{"compound": "Pb3MgSnSe5", "space_group": "R-3m", "system": "R-3m ordering, 33% unlike pairs", "method": "PET-OMat-S (machine-learned potential)", "formation energy [eV/atom]": -0.65}